Relaxed structures from a DFT study of F on C's site next to Ga on Si's site in SiC (P63mc)

They can include metastable forms and reference structures, such as a clean host or a free molecule. Learned potentials proposed many of the starting structures, and made any amorphous part.

A periodic cell (C79FGaSi79, charge +2), relaxed in HSE06:
160
Lattice="-6.1457 10.6446 0 7.6821 -2.6612 -10.0564 -12.2914 -5.3223 0" pbc="T T T"
Si 1.543 -2.665 -10.053
Si 3.076 -0.002 -10.054
Si 1.538 2.66 -10.054
Si -4.626 -2.664 -10.045
Si -1.518 -2.67 -10.037
Si -6.15 -0.008 -10.023
Si -3.077 0.003 -10.028
Si 0.019 -0.011 -10.034
Si -4.603 2.668 -10.022
Si -1.54 2.68 -10.041
C -6.154 -5.31 -8.18
C -3.066 -5.314 -8.179
C -7.688 -2.658 -8.174
C -4.607 -2.655 -8.17
C -1.536 -2.659 -8.164
C 1.531 -2.659 -8.173
C 4.597 -2.657 -8.18
C -9.219 -0.009 -8.18
C -3.061 -0.005 -8.157
C 0.001 0 -8.163
C 3.071 0.001 -8.172
C -7.671 2.664 -8.182
C -1.537 2.66 -8.165
C 1.534 2.66 -8.171
C -6.145 5.323 -8.172
C -3.075 5.321 -8.172
C -0.004 5.313 -8.178
C -6.154 -0.004 -8.147
C -10.756 2.663 -8.142
C -4.607 2.671 -8.147
Si -4.612 -6.166 -7.593
Si -9.183 1.754 -7.594
Si -7.676 4.438 -7.552
Si 1.534 4.43 -7.55
Si -0.039 7.078 -7.593
Si -6.151 -3.533 -7.55
Si -3.073 -3.541 -7.54
Si 0 -3.549 -7.54
Si -7.684 -0.892 -7.536
Si -4.609 -0.884 -7.532
Si -1.531 -0.888 -7.527
Si 1.538 -0.888 -7.537
Si 4.602 -0.882 -7.547
Si -6.139 1.774 -7.536
Si -3.073 1.775 -7.532
Si 0 1.774 -7.537
Si 3.071 1.773 -7.542
Si -4.61 4.44 -7.532
Si -1.545 4.433 -7.54
Si -3.087 7.093 -7.549
C -7.685 -6.207 -5.656
C -9.22 -3.546 -5.651
C -6.147 -3.532 -5.669
C -10.758 -0.888 -5.655
C -12.317 1.766 -5.667
C -9.202 1.766 -5.668
C -7.683 4.437 -5.656
C -10.76 4.462 -5.668
C -6.153 7.096 -5.651
C -3.086 7.092 -5.668
C -3.078 -3.551 -5.648
C -7.69 -0.881 -5.646
C -4.609 -0.882 -5.645
C -1.537 -0.888 -5.642
C 1.534 -0.887 -5.649
C -6.151 1.777 -5.645
C -3.073 1.776 -5.645
C -0.002 1.774 -5.647
C -4.611 4.438 -5.645
C -1.536 4.44 -5.647
Si -10.762 2.666 -5.533
Si -6.168 -5.294 -5.043
Si -7.685 -2.657 -5.035
Si -4.612 -2.654 -5.027
Si -1.538 -2.661 -5.028
Si -9.226 -0.016 -5.04
Si -6.146 0.002 -5.027
Si -3.071 0.003 -5.023
Si 0 -0.001 -5.025
Si 3.067 0.002 -5.029
Si -7.669 2.676 -5.041
Si -4.607 2.664 -5.029
Si -1.536 2.661 -5.028
Si 1.535 2.654 -5.031
Si -9.205 5.326 -5.042
Si -6.141 5.327 -5.031
Si -3.077 5.325 -5.027
Si 0.003 5.31 -5.041
Si -4.617 7.983 -5.034
Si -1.571 7.99 -5.042
C -13.913 2.596 -3.194
C -12.276 5.428 -3.194
C -9.215 -5.324 -3.142
C -10.754 -2.66 -3.142
C -7.684 -2.64 -3.15
C -4.599 -2.646 -3.142
C -12.285 0.03 -3.149
C -9.213 0.008 -3.148
C -6.146 0.003 -3.142
C -3.068 0.008 -3.139
C -0.002 -0.002 -3.14
C -7.68 2.653 -3.148
C -4.609 2.654 -3.144
C -1.535 2.668 -3.142
C -9.241 5.301 -3.15
C -6.151 5.317 -3.143
C -3.081 5.306 -3.142
C -7.694 7.979 -3.142
C -4.635 7.977 -3.147
F -10.537 2.532 -3.01
Si -10.755 -4.443 -2.513
Si -7.686 -4.404 -2.523
Si -12.293 -1.789 -2.509
Si -9.213 -1.793 -2.51
Si -6.139 -1.77 -2.512
Si -3.073 -1.764 -2.512
Si -13.856 0.883 -2.507
Si -7.665 0.878 -2.497
Si -4.605 0.885 -2.512
Si -1.532 0.889 -2.512
Si -15.398 3.535 -2.524
Si -3.077 3.543 -2.512
Si -6.116 3.551 -2.507
Si -10.764 6.236 -2.506
Si -7.67 6.218 -2.508
Si -4.611 6.205 -2.515
Si -6.156 8.869 -2.513
Si -10.739 0.689 -2.429
Si -9.029 3.637 -2.426
Ga -12.527 3.683 -2.416
C -10.752 -4.436 -0.618
C -12.289 -1.771 -0.623
C -9.213 -1.773 -0.623
C -6.143 -1.774 -0.623
C -13.829 0.888 -0.619
C -10.749 0.886 -0.614
C -7.68 0.886 -0.616
C -4.61 0.888 -0.624
C -1.534 0.889 -0.617
C -15.358 3.543 -0.628
C -9.213 3.546 -0.612
C -6.145 3.546 -0.621
C -3.075 3.548 -0.624
C -13.817 6.208 -0.628
C -10.755 6.209 -0.619
C -7.684 6.206 -0.623
C -4.612 6.206 -0.627
C -9.218 8.872 -0.623
C -6.146 8.871 -0.618
C -12.283 3.544 -0.505
Si -10.75 -2.66 -0.008
Si -7.674 -2.664 0
Si -3.077 0.001 -0.01
Si 0.001 0 -0.008
Si -1.542 2.664 -0.009
Si -15.355 5.32 -0.015
Si -3.079 5.321 -0.001
Si -10.755 7.986 0.001
Si -7.685 7.983 -0.009
Si -4.607 7.977 -0.012

A periodic cell (C79FGaSi79), relaxed in HSE06:
160
Lattice="-6.1457 10.6446 0 7.6821 -2.6612 -10.0564 -12.2914 -5.3223 0" pbc="T T T"
Si -4.609 -2.662 -10.041
Si -1.517 -2.675 -10.024
Si -6.142 -0.008 -10.029
Si -3.057 -0.009 -9.997
Si 0.021 -0.011 -10.021
Si -4.598 2.657 -10.027
Si -1.533 2.66 -10.035
C -6.161 -5.302 -8.207
C -3.061 -5.311 -8.202
C -7.692 -2.652 -8.179
C -4.613 -2.658 -8.16
C 1.531 -2.662 -8.175
C 4.589 -2.654 -8.206
C -9.224 0.001 -8.182
C 3.07 0.002 -8.176
C -10.764 2.669 -8.188
C -7.679 2.662 -8.183
C -1.538 2.665 -8.151
C 1.532 2.662 -8.173
C -6.144 5.32 -8.171
C -3.073 5.318 -8.174
C -0.005 5.307 -8.204
C -1.529 -2.665 -8.146
C -6.155 -0.003 -8.148
C -3.066 -0.003 -8.123
C 0.008 -0.006 -8.145
C -4.609 2.668 -8.146
Si -4.614 -6.163 -7.621
Si -6.156 -3.532 -7.553
Si 4.606 -0.883 -7.561
Si -9.212 1.772 -7.579
Si -7.684 4.436 -7.551
Si 1.53 4.438 -7.551
Si -3.084 7.093 -7.558
Si -0.04 7.079 -7.623
Si 0.002 -3.554 -7.533
Si -3.075 -3.549 -7.536
Si -7.691 -0.884 -7.536
Si -4.612 -0.886 -7.523
Si -1.531 -0.892 -7.516
Si 1.541 -0.892 -7.534
Si -6.148 1.774 -7.534
Si -3.073 1.776 -7.52
Si -0.001 1.774 -7.533
Si 3.069 1.777 -7.546
Si -4.609 4.437 -7.532
Si -1.537 4.438 -7.536
C -12.349 1.761 -5.761
C -10.772 4.494 -5.759
C -7.689 -6.204 -5.669
C -9.225 -3.542 -5.654
C -6.16 -3.522 -5.672
C -10.76 -0.877 -5.657
C -9.245 1.792 -5.666
C -7.69 4.431 -5.656
C -3.097 7.093 -5.676
C -3.081 -3.563 -5.641
C -7.698 -0.87 -5.647
C -4.611 -0.886 -5.637
C -1.536 -0.895 -5.632
C 1.535 -0.889 -5.646
C -6.158 1.776 -5.642
C -3.072 1.781 -5.634
C -0.002 1.777 -5.644
C -4.612 4.436 -5.645
C -1.529 4.45 -5.64
C -6.154 7.089 -5.647
Si -10.827 2.704 -5.408
Si -6.163 -5.29 -5.057
Si -1.572 7.983 -5.059
Si -4.614 -2.663 -5.026
Si -1.545 -2.674 -5.022
Si -7.692 -2.647 -5.032
Si -12.28 0.029 -5.031
Si -9.234 0.011 -5.024
Si -6.149 0 -5.024
Si -3.071 0.002 -5.021
Si 0 -0.001 -5.025
Si 3.07 0.004 -5.032
Si -7.692 2.667 -5.022
Si -4.613 2.663 -5.023
Si -1.532 2.674 -5.022
Si 1.534 2.669 -5.03
Si -9.234 5.297 -5.031
Si -6.15 5.317 -5.027
Si -3.075 5.328 -5.027
Si -4.621 7.979 -5.033
F -11.154 2.887 -3.806
C -13.939 2.613 -3.2
C -12.299 5.437 -3.199
C -9.223 -5.318 -3.147
C -4.596 -2.666 -3.142
C -10.751 -2.646 -3.145
C -7.688 -2.638 -3.148
C -9.189 0.002 -3.141
C -6.125 -0.013 -3.141
C -3.059 0.006 -3.14
C -0.003 -0.004 -3.143
C -12.224 0.101 -3.132
C -7.656 2.634 -3.137
C -4.601 2.656 -3.142
C -1.515 2.692 -3.141
C -9.267 5.21 -3.134
C -6.155 5.305 -3.144
C -3.074 5.314 -3.144
C -7.704 7.949 -3.141
C -4.645 7.976 -3.149
Si -10.756 -4.43 -2.522
Si -7.686 -4.404 -2.53
Si -9.212 -1.764 -2.516
Si -6.134 -1.784 -2.515
Si -3.073 -1.776 -2.52
Si -12.264 -1.719 -2.519
Si -13.829 0.902 -2.519
Si -7.649 0.868 -2.509
Si -4.599 0.884 -2.518
Si -1.525 0.904 -2.521
Si -15.403 3.536 -2.533
Si -6.136 3.537 -2.509
Si -3.07 3.551 -2.521
Si -10.761 6.196 -2.517
Si -7.713 6.155 -2.518
Si -4.617 6.202 -2.519
Si -6.168 8.856 -2.521
Si -10.619 0.946 -2.392
Si -9.193 3.401 -2.39
Ga -12.498 3.665 -2.431
C -10.75 -4.433 -0.632
C -12.284 -1.762 -0.631
C -9.203 -1.773 -0.627
C -6.139 -1.78 -0.623
C -13.822 0.89 -0.621
C -7.676 0.883 -0.614
C -4.611 0.889 -0.631
C -1.535 0.894 -0.633
C -15.358 3.543 -0.631
C -6.141 3.542 -0.619
C -3.076 3.554 -0.633
C -13.815 6.202 -0.629
C -10.75 6.197 -0.619
C -7.687 6.193 -0.631
C -4.614 6.208 -0.629
C -9.218 8.868 -0.631
C -6.149 8.867 -0.632
C -10.736 0.868 -0.538
C -12.269 3.532 -0.501
C -9.191 3.541 -0.535
Si -10.744 -2.653 -0.022
Si -7.673 -2.669 -0.003
Si -6.141 -0.006 -0.002
Si -3.078 0.003 -0.025
Si 0.001 0.002 -0.024
Si -4.606 2.661 -0.005
Si -1.54 2.673 -0.027
Si -15.357 5.32 -0.017
Si -6.148 5.317 -0.004
Si -3.074 5.327 -0.008
Si -10.751 7.974 -0.005
Si -7.685 7.969 -0.025
Si -4.609 7.981 -0.014

A periodic cell (C79FGaSi79, charge +2), relaxed in DD-r2SCAN (15.1% exact exchange):
160
Lattice="-6.1389 10.6329 0 7.6736 -2.6582 -10.0476 -12.2778 -5.3164 0" pbc="T T T"
Si -4.621 -2.662 -10.036
Si -1.516 -2.667 -10.028
Si 1.542 -2.663 -10.044
Si -6.142 -0.009 -10.015
Si -3.074 0.003 -10.02
Si 0.019 -0.012 -10.025
Si 3.073 -0.003 -10.045
Si -4.597 2.664 -10.014
Si -1.538 2.676 -10.032
Si 1.537 2.657 -10.045
Si -3.069 5.318 -10.046
C -6.146 -5.305 -8.173
C -3.062 -5.309 -8.172
C -7.679 -2.656 -8.167
C -4.602 -2.653 -8.163
C -1.534 -2.657 -8.157
C 1.53 -2.657 -8.166
C 4.592 -2.655 -8.173
C -9.208 -0.009 -8.173
C -3.057 -0.005 -8.151
C 0.001 0 -8.156
C 3.068 0 -8.164
C -7.662 2.66 -8.174
C -1.535 2.656 -8.158
C 1.533 2.657 -8.164
C -6.138 5.317 -8.165
C -3.071 5.315 -8.165
C -0.004 5.307 -8.172
C -6.147 -0.005 -8.141
C -10.743 2.659 -8.133
C -4.602 2.667 -8.141
Si -4.607 -6.158 -7.587
Si -9.171 1.751 -7.588
Si -0.04 7.069 -7.586
Si -6.144 -3.53 -7.542
Si -3.069 -3.538 -7.533
Si 0 -3.546 -7.533
Si -7.675 -0.892 -7.529
Si -4.603 -0.883 -7.526
Si -1.53 -0.887 -7.521
Si 1.536 -0.888 -7.531
Si 4.597 -0.882 -7.54
Si -6.132 1.771 -7.529
Si -3.069 1.772 -7.525
Si 0.001 1.772 -7.53
Si 3.068 1.771 -7.535
Si -7.667 4.433 -7.545
Si -4.604 4.434 -7.525
Si -1.543 4.428 -7.533
Si 1.533 4.424 -7.543
Si -3.083 7.084 -7.542
C -7.676 -6.2 -5.651
C -6.141 -3.53 -5.663
C -12.302 1.764 -5.662
C -9.193 1.764 -5.662
C -7.674 4.431 -5.651
C -10.748 4.456 -5.663
C -3.081 7.084 -5.662
C -9.21 -3.543 -5.646
C -3.074 -3.548 -5.642
C -10.745 -0.887 -5.65
C -7.681 -0.88 -5.641
C -4.604 -0.882 -5.64
C -1.535 -0.888 -5.637
C 1.533 -0.887 -5.644
C -6.144 1.775 -5.64
C -3.069 1.774 -5.64
C -0.002 1.772 -5.643
C -4.606 4.432 -5.64
C -1.533 4.435 -5.641
C -6.145 7.087 -5.646
Si -10.75 2.662 -5.538
Si -6.161 -5.29 -5.037
Si -7.677 -2.654 -5.03
Si -4.607 -2.652 -5.022
Si -1.536 -2.658 -5.023
Si -9.216 -0.016 -5.035
Si -6.139 0.001 -5.022
Si -3.067 0.002 -5.019
Si 0 -0.002 -5.021
Si 3.064 0.001 -5.025
Si -7.661 2.672 -5.035
Si -4.602 2.66 -5.024
Si -1.534 2.658 -5.024
Si 1.533 2.65 -5.026
Si -9.195 5.318 -5.037
Si -6.134 5.32 -5.026
Si -3.073 5.318 -5.023
Si 0.004 5.304 -5.036
Si -4.612 7.973 -5.029
Si -1.568 7.981 -5.036
C -13.895 2.594 -3.19
C -12.262 5.418 -3.191
C -9.205 -5.319 -3.139
C -10.742 -2.658 -3.139
C -7.675 -2.638 -3.147
C -4.594 -2.645 -3.14
C -12.269 0.03 -3.146
C -9.204 0.009 -3.145
C -6.139 0.002 -3.139
C -3.065 0.007 -3.136
C -0.001 -0.002 -3.137
C -7.673 2.65 -3.144
C -4.604 2.651 -3.141
C -1.533 2.665 -3.139
C -9.231 5.292 -3.147
C -6.144 5.311 -3.141
C -3.076 5.3 -3.14
C -7.685 7.969 -3.14
C -4.628 7.968 -3.144
F -10.529 2.526 -2.998
Si -10.743 -4.438 -2.511
Si -7.677 -4.402 -2.52
Si -12.279 -1.788 -2.507
Si -9.202 -1.791 -2.508
Si -6.132 -1.768 -2.509
Si -3.07 -1.763 -2.51
Si -13.839 0.883 -2.505
Si -7.657 0.877 -2.494
Si -4.6 0.884 -2.509
Si -1.531 0.887 -2.51
Si -15.379 3.53 -2.521
Si -6.109 3.547 -2.505
Si -3.073 3.539 -2.51
Si -10.753 6.227 -2.504
Si -7.661 6.21 -2.506
Si -4.605 6.198 -2.513
Si -6.148 8.859 -2.511
Si -10.727 0.693 -2.428
Si -9.022 3.632 -2.424
Ga -12.509 3.676 -2.415
C -10.74 -4.431 -0.618
C -12.275 -1.769 -0.623
C -9.203 -1.772 -0.623
C -6.136 -1.772 -0.622
C -13.813 0.886 -0.619
C -10.737 0.885 -0.615
C -7.671 0.885 -0.616
C -4.605 0.886 -0.623
C -1.532 0.887 -0.617
C -15.341 3.538 -0.627
C -9.203 3.541 -0.613
C -6.138 3.541 -0.62
C -3.071 3.544 -0.623
C -13.802 6.2 -0.627
C -10.743 6.202 -0.619
C -7.675 6.198 -0.623
C -4.607 6.199 -0.626
C -9.208 8.861 -0.622
C -6.139 8.86 -0.618
C -12.269 3.539 -0.507
Si -10.738 -2.657 -0.008
Si -7.665 -2.662 0.001
Si -3.073 0.001 -0.01
Si 0.001 -0.001 -0.009
Si -1.541 2.661 -0.009
Si -15.337 5.314 -0.015
Si -3.075 5.315 -0.001
Si -7.676 7.973 -0.009
Si -4.602 7.968 -0.012

A periodic cell (C79FGaSi79), relaxed in DD-r2SCAN (15.1% exact exchange):
160
Lattice="-6.1389 10.6329 0 7.6736 -2.6582 -10.0476 -12.2778 -5.3164 0" pbc="T T T"
Si -4.603 -2.659 -10.031
Si -1.515 -2.671 -10.014
Si -6.135 -0.008 -10.02
Si -3.055 -0.009 -9.989
Si 0.021 -0.011 -10.011
Si -4.593 2.654 -10.018
Si -1.531 2.656 -10.026
C -6.153 -5.297 -8.198
C -3.058 -5.305 -8.193
C -4.607 -2.655 -8.152
C 1.53 -2.66 -8.166
C 4.585 -2.651 -8.197
C -7.684 -2.649 -8.17
C -9.214 0.002 -8.172
C 3.067 0.002 -8.167
C -10.752 2.666 -8.181
C -7.672 2.659 -8.173
C 1.53 2.659 -8.164
C -6.137 5.314 -8.163
C -3.069 5.312 -8.166
C -0.005 5.301 -8.195
C -1.527 -2.663 -8.139
C -6.148 -0.003 -8.14
C -3.063 -0.003 -8.117
C 0.008 -0.006 -8.137
C -4.604 2.664 -8.139
C -1.537 2.661 -8.144
Si -4.609 -6.157 -7.612
Si 4.601 -0.882 -7.553
Si -9.204 1.771 -7.568
Si -0.04 7.071 -7.613
Si 0.001 -3.55 -7.525
Si -6.149 -3.528 -7.545
Si -3.071 -3.545 -7.529
Si -7.683 -0.882 -7.528
Si -4.606 -0.885 -7.516
Si -1.53 -0.891 -7.509
Si 1.539 -0.891 -7.526
Si -6.141 1.772 -7.526
Si -3.069 1.774 -7.512
Si -0.001 1.772 -7.525
Si 3.065 1.775 -7.538
Si -7.675 4.431 -7.543
Si -4.604 4.432 -7.525
Si -1.536 4.433 -7.529
Si 1.529 4.433 -7.543
Si -3.081 7.085 -7.549
C -12.334 1.76 -5.753
C -10.76 4.488 -5.752
C -7.68 -6.197 -5.662
C -6.153 -3.519 -5.666
C -9.238 1.792 -5.654
C -3.093 7.085 -5.67
C -3.078 -3.559 -5.635
C -9.215 -3.538 -5.648
C -10.748 -0.876 -5.65
C -7.689 -0.869 -5.641
C -4.606 -0.885 -5.632
C -1.535 -0.894 -5.627
C 1.533 -0.888 -5.641
C -6.152 1.774 -5.636
C -3.068 1.778 -5.629
C -0.002 1.775 -5.638
C -7.681 4.426 -5.65
C -4.607 4.431 -5.639
C -1.527 4.445 -5.634
C -6.147 7.081 -5.641
Si -10.818 2.703 -5.391
Si -6.156 -5.284 -5.05
Si -1.571 7.975 -5.052
Si -10.745 -2.65 -5.024
Si -4.609 -2.66 -5.02
Si -1.543 -2.671 -5.017
Si -7.683 -2.644 -5.026
Si -12.266 0.029 -5.026
Si -9.224 0.011 -5.017
Si -6.141 0 -5.018
Si -3.067 0.002 -5.015
Si 0 -0.001 -5.019
Si 3.066 0.004 -5.026
Si -7.684 2.665 -5.014
Si -4.608 2.66 -5.017
Si -1.53 2.671 -5.017
Si -9.224 5.29 -5.026
Si -6.143 5.311 -5.021
Si -3.072 5.321 -5.022
Si -4.616 7.97 -5.027
F -11.167 2.898 -3.8
C -13.925 2.612 -3.195
C -12.288 5.43 -3.194
C -9.213 -5.312 -3.143
C -4.591 -2.663 -3.139
C -10.739 -2.643 -3.141
C -7.68 -2.636 -3.144
C -9.176 0 -3.137
C -6.117 -0.014 -3.137
C -3.055 0.006 -3.136
C -0.003 -0.004 -3.14
C -12.211 0.101 -3.129
C -7.644 2.63 -3.132
C -4.595 2.653 -3.138
C -1.514 2.689 -3.137
C -9.257 5.204 -3.131
C -6.147 5.299 -3.14
C -3.07 5.309 -3.14
C -7.696 7.941 -3.137
C -4.64 7.967 -3.145
Si -10.745 -4.426 -2.518
Si -7.678 -4.399 -2.526
Si -9.201 -1.764 -2.512
Si -6.127 -1.782 -2.512
Si -3.07 -1.775 -2.516
Si -12.25 -1.718 -2.516
Si -13.813 0.902 -2.515
Si -7.638 0.866 -2.505
Si -4.593 0.883 -2.514
Si -1.523 0.902 -2.517
Si -15.386 3.532 -2.529
Si -6.128 3.533 -2.506
Si -3.066 3.548 -2.517
Si -7.703 6.148 -2.514
Si -10.751 6.187 -2.514
Si -4.612 6.196 -2.515
Si -6.161 8.846 -2.518
Si -10.604 0.943 -2.39
Si -9.181 3.395 -2.388
Ga -12.487 3.663 -2.43
C -10.739 -4.428 -0.63
C -12.27 -1.76 -0.629
C -9.193 -1.772 -0.625
C -6.132 -1.779 -0.621
C -13.807 0.889 -0.619
C -7.666 0.881 -0.612
C -4.605 0.887 -0.629
C -1.533 0.893 -0.632
C -15.342 3.539 -0.629
C -6.134 3.538 -0.616
C -3.072 3.55 -0.631
C -13.801 6.195 -0.627
C -10.738 6.19 -0.618
C -7.678 6.187 -0.629
C -4.608 6.201 -0.626
C -9.208 8.858 -0.629
C -6.142 8.857 -0.63
C -10.723 0.867 -0.538
C -12.255 3.528 -0.505
C -9.181 3.536 -0.535
Si -7.665 -2.666 -0.001
Si -10.732 -2.65 -0.02
Si -6.133 -0.006 0
Si -3.074 0.003 -0.023
Si 0 0.001 -0.022
Si -4.6 2.658 -0.003
Si -1.538 2.67 -0.025
Si -15.341 5.314 -0.014
Si -6.141 5.311 -0.002
Si -3.07 5.322 -0.007
Si -10.739 7.965 -0.003
Si -7.677 7.961 -0.023
Si -4.604 7.973 -0.011

A periodic cell (C79FGaSi79, charge +2), relaxed in r2SCAN:
160
Lattice="-6.1558 10.6621 0 7.6947 -2.6655 -10.0771 -12.3115 -5.3311 0" pbc="T T T"
Si -4.632 -2.669 -10.067
Si -1.522 -2.674 -10.059
Si 1.546 -2.67 -10.073
Si -3.084 0.002 -10.053
Si 0.021 -0.013 -10.053
Si 3.083 -0.003 -10.074
Si -1.543 2.688 -10.059
Si 1.542 2.665 -10.073
Si -3.077 5.334 -10.075
Si -6.159 -0.009 -10.045
Si -4.611 2.672 -10.043
C -6.163 -5.321 -8.196
C -3.071 -5.324 -8.195
C -7.7 -2.663 -8.191
C -4.614 -2.661 -8.188
C -1.539 -2.665 -8.182
C 1.534 -2.664 -8.19
C 4.606 -2.662 -8.196
C -9.233 -0.009 -8.196
C -6.163 -0.005 -8.165
C -3.065 -0.005 -8.177
C 0.002 0 -8.18
C 3.077 0 -8.188
C -10.773 2.666 -8.163
C -7.684 2.667 -8.198
C -4.615 2.675 -8.165
C -1.539 2.664 -8.182
C 1.538 2.664 -8.188
C -6.154 5.331 -8.189
C -3.079 5.33 -8.189
C -0.004 5.322 -8.195
Si -4.619 -6.179 -7.608
Si 0 -3.555 -7.556
Si -6.161 -3.54 -7.564
Si -3.078 -3.548 -7.556
Si -7.696 -0.894 -7.552
Si 1.541 -0.891 -7.553
Si 4.611 -0.885 -7.562
Si -9.2 1.758 -7.609
Si -6.15 1.776 -7.552
Si 0.001 1.777 -7.552
Si 3.077 1.776 -7.557
Si -7.689 4.445 -7.567
Si -1.547 4.441 -7.555
Si 1.537 4.437 -7.565
Si -3.091 7.104 -7.564
Si -0.037 7.09 -7.608
Si -4.616 -0.886 -7.549
Si -1.534 -0.89 -7.544
Si -3.078 1.777 -7.548
Si -4.617 4.447 -7.548
C -7.697 -6.218 -5.667
C -9.235 -3.553 -5.662
C -3.083 -3.558 -5.66
C -6.157 -3.54 -5.679
C -10.775 -0.89 -5.666
C -7.702 -0.883 -5.658
C -4.617 -0.884 -5.658
C -1.54 -0.89 -5.655
C 1.537 -0.889 -5.661
C -12.336 1.768 -5.678
C -9.218 1.769 -5.678
C -6.161 1.78 -5.656
C -3.078 1.778 -5.657
C -0.002 1.776 -5.66
C -7.695 4.444 -5.668
C -4.619 4.444 -5.657
C -1.538 4.446 -5.658
C -10.777 4.467 -5.677
C -6.162 7.107 -5.663
C -3.09 7.103 -5.679
Si -10.78 2.668 -5.531
Si -6.177 -5.305 -5.051
Si -7.683 2.68 -5.052
Si -9.22 5.333 -5.053
Si -1.572 8.002 -5.05
Si -7.698 -2.662 -5.044
Si -4.619 -2.66 -5.037
Si -1.54 -2.665 -5.039
Si -9.241 -0.017 -5.048
Si -6.157 0.001 -5.037
Si -3.076 0.002 -5.034
Si 0 -0.002 -5.036
Si 3.073 0.001 -5.039
Si -4.615 2.667 -5.04
Si -1.539 2.665 -5.038
Si 1.538 2.657 -5.041
Si -6.15 5.336 -5.041
Si -3.082 5.333 -5.037
Si 0.004 5.317 -5.049
Si -4.624 7.995 -5.043
C -7.696 -2.647 -3.156
C -12.305 0.025 -3.155
C -9.231 0.007 -3.154
C -13.934 2.6 -3.199
C -7.694 2.657 -3.154
C -4.616 2.657 -3.151
C -9.255 5.313 -3.157
C -12.295 5.432 -3.2
C -4.64 7.99 -3.153
C -9.23 -5.334 -3.149
C -10.772 -2.666 -3.149
C -4.607 -2.652 -3.149
C -6.157 0.003 -3.148
C -3.074 0.006 -3.146
C -0.001 -0.002 -3.147
C -1.538 2.671 -3.149
C -6.159 5.327 -3.15
C -3.085 5.314 -3.149
C -7.706 7.993 -3.15
F -10.611 2.48 -3.029
Si -10.772 -4.45 -2.519
Si -7.698 -4.415 -2.527
Si -12.313 -1.792 -2.515
Si -9.228 -1.795 -2.515
Si -6.15 -1.773 -2.517
Si -3.079 -1.767 -2.517
Si -13.876 0.884 -2.513
Si -7.681 0.878 -2.501
Si -4.613 0.885 -2.516
Si -1.535 0.889 -2.517
Si -15.42 3.54 -2.528
Si -3.08 3.549 -2.517
Si -6.122 3.558 -2.511
Si -10.783 6.245 -2.51
Si -7.677 6.233 -2.511
Si -4.616 6.216 -2.52
Si -6.164 8.884 -2.519
Si -10.76 0.708 -2.444
Ga -12.541 3.683 -2.423
Si -9.015 3.665 -2.42
C -10.769 -4.443 -0.621
C -12.309 -1.774 -0.625
C -9.228 -1.777 -0.624
C -6.153 -1.777 -0.624
C -13.851 0.889 -0.621
C -10.767 0.888 -0.62
C -7.692 0.887 -0.617
C -4.617 0.889 -0.625
C -1.536 0.889 -0.62
C -15.383 3.548 -0.629
C -9.226 3.554 -0.614
C -6.153 3.551 -0.622
C -3.079 3.554 -0.625
C -13.84 6.217 -0.629
C -10.772 6.22 -0.62
C -7.695 6.217 -0.624
C -4.619 6.216 -0.627
C -9.233 8.886 -0.624
C -6.155 8.885 -0.621
C -12.303 3.549 -0.509
Si -10.768 -2.665 -0.007
Si -7.687 -2.669 0.001
Si -3.081 0.001 -0.009
Si 0.001 0 -0.01
Si -1.544 2.668 -0.008
Si -15.38 5.328 -0.014
Si -3.082 5.33 0
Si -7.697 7.997 -0.008
Si -4.614 7.991 -0.011
